How well do first-principles methods describe ScNi2Si2 (I4/mmm)?

Lattice constant a. Calculations give 3.775 Å with GGA-PBEsol, 3.82 Å with GGA-PBE and 3.795 Å with r²SCAN. Experiment gives 3.806 Å (tetragonal).

Lattice constant c. Calculations give 9.514 Å with r²SCAN, 9.602 Å with GGA-PBE and 9.517 Å with GGA-PBEsol. Measurements give 9.579 Å (tetragonal).